With r2SCAN+U, we obtain for Cu2 K4 O3 in #15 a density ρ of 3.00 g/cm³ and an energy above the convex hull of competing phases of 70 meV per atom.
With r2SCAN+rVV10, we obtain for PbTi2O6 in C2/m a density ρ of 6.16 g/cm³, an energy above the convex hull of competing phases of 20 meV per atom and an atomisation energy per atom of 5.91 eV/atom.
With r2SCAN+rVV10, we obtain for As1 Ru1 Se1 in #4 a density ρ of 8.04 g/cm³, an energy above the convex hull of competing phases of 31 meV per atom and an atomisation energy per atom of 4.68 eV/atom. In the lab, As1 Ru1 Se1 (arsenopyrite type, P21/c) shows a density of 8.11 g/cm³ (298 K, X-ray density).
Calculations on V3BrCl2F6 in C2/m with r2SCAN+U+rVV10 yield a density ρ of 3.36 g/cm³ and an energy above the convex hull of competing phases of 36 meV per atom.